Computed values

cubic MgZn₇Se₈ in F4̄3m, Ge at the Mg position (GeMg), ordered alloy
functional: HSE
distance between Ge and its nearest neighbor Se in the +2 charge state: 2.39 angstrom
Ge dopant offset from the lattice site at q = +2: 0.00 angstrom
distance between Ge and its nearest neighbor Se in the 0 charge state: 2.62 angstrom
Ge dopant offset from the lattice site at q = 0: 0.21 angstrom